Compound & Symmetry & System & Theory & Remark & Result \\
\hline
aqueous oxidation of the Si-Si bond of Si(OH)3-SiH3 (a cluster model of silicon) by H2O2 with F⁻ & - & 3 further explicit waters, etchant at 1 mol/L, its parts already together, an alternative to the lowest path found, multistep oxidation & ωB97M-V/C-PCM//B3LYP-D4 & this method missed its lab check & Gibbs free energy of activation ΔG‡ at 25 °C for the greatest climb from the reactants or any previously reached minimum 75.6 kJ mol⁻¹ \\
orthorhombic Y₃Ru & Pnma, orthorhombic & after r2SCAN structural relaxation, unit cell with c < a < b & DFT (r2SCAN) & - & ballistic conductance per unit area across the (001) plane 0.220 ×10¹⁵ S/m²; ballistic conductance per unit area across the (100) plane 0.180 ×10¹⁵ S/m²; ballistic conductance per unit area across the (010) plane 0.228 ×10¹⁵ S/m²; ballistic conductance per unit area across the (110) plane 0.197 ×10¹⁵ S/m²; ballistic conductance per unit area across the (101) plane 0.204 ×10¹⁵ S/m²; ballistic conductance per unit area across the (011) plane 0.220 ×10¹⁵ S/m² \\
orthorhombic Rh₂Si & Pnma, orthorhombic & interstitial Si (Siᵢ) & DFT (r2SCAN) & not checked against measurements & effective energy of formation of the defect at 300 °C, stoichiometric crystal 3.98 eV \\
reaction [In(H₂O)₆]³⁺ + SO₄²⁻ ⇌ [In(SO₄)(H₂O)₅]⁺ + H₂O in aqueous solution & - & ligand, in any protonation state: sulfate & ωB97M-V/SMD//B3LYP-D4 with no outer waters & this method missed its lab check; the method's mean absolute error on like measurements is 8.1 log units & log10 of the stability constant at 25 °C 15.5; standard reaction free energy ΔG° at 25 °C -88.5 kJ mol⁻¹ \\
gas-phase ion-pair formation e⁻ + Zr(NEtMe)4 → Zr(NEtMe)3⁺ (rearranged) + NEtMe⁻ + e⁻ & - & - & ωB97M-V//ωB97X-D3(BJ) & not checked against measurements & thermochemical threshold Eth(0 K) 8.02 eV \\
the reaction Ru(CH3C(O)CC(CH3)O)(acac)(CO)2* → Ru(acac)(CO)2* + CH3C(O)CC(CH3)O* on Ru/Si-terminated CsCl-type RuSi(110) & - & acac: acetylacetonate & r2SCAN+rVV10//rev-vdW-DF2 & the same calculation in rev-vdW-DF2 missed its lab check & activation energy from the adsorbed reactant 0.05 eV \\
zinc-blende InAs & F-43m & Fe on In's site, neutral, 5 unpaired electrons & DFT (r2SCAN) & - & d_Fe–As (4 nearest As) 2.46 angstrom \\
trigonal Cu₂Al₃ & P3̄m1, trigonal & C at an interstitial site (Cᵢ) & DFT (r2SCAN) & - & relaxation volume in a 180-site supercell 11.4 Å^3; separation between the defect atom and its nearest Al neighbour 1.92 angstrom; Bader charge of the C defect atom -2.82 e \\
gas-phase ion-pair formation e⁻ + SiPhCl3 → SiCl3⁻ + Ph⁺ + e⁻ & - & - & ωB97M-V//ωB97X-D3(BJ) & not checked against measurements & thermochemical threshold Eth(0 K) 9.50 eV \\
the transition state of the gas-phase oxidative addition Rh(Me-amd)(CO)2 + NH3 → RhH(Me-amd)(NH2)(CO)2 & - & singlet path; Me-amd: N,N'-dimethylacetamidinate & ωB97X-D3(BJ) & - & modulus of the imaginary frequency ω‡ 1208 cm⁻¹; Σq_Hirshfeld (atoms of reactant 1) 0.13 e \\
amorphous SiO₂ film surface with an areal OH density of 4.1/nm² & - & reaction O-[C5H15N2Si]* + HfCl4 → O-HfCl3* + [C5H15N2Si]Cl at a full inhibitor layer of tris(dimethylamino)(methyl)silane (bound by SiMe(NMe2)3 + H* → SiC5H15N2* + C2H7N; 1.4 per nm²), 1.45 nm² slab cell, gas phase at 10 Pa & transition-state theory on r2SCAN+rVV10 & not checked against measurements; an unconfirmed saddle; one patch of a glass that a learned potential made; other bonds change too; the slab has a lower form; with estimated vibrations & log10 of the pre-exponential factor for the reaction from the adsorbed state in s⁻¹ at 250 °C 13.1; log10 of the first-order rate constant for reaction of the adsorbed species, in s⁻¹, at 250 °C -1.7 \\
monoclinic ordered Hf₀.₅Zr₀.₅O₂ & Pc, monoclinic & interstitial O complexed with interstitial O (Oᵢ–Oᵢ), polar orthorhombic phase, alternating Hf/Zr (001) layers, charge state 0, O site coordinated by 2 Zr (2.04–2.16 Å) and 1 Hf (2.13 Å) & DFT (r2SCAN) & such values missed their lab check, which had only other elements; the frozen core may make Hf's shifts 10 to 20% too large & Hf 4f binding energy shift relative to defect-free bulk in the initial-state approximation (single atom 2.9 Å from the defect centre) 0.07 eV; Hf 4f binding energy shift relative to defect-free bulk in the initial-state approximation (single atom 3.4 Å from the defect centre) 0.06 eV \\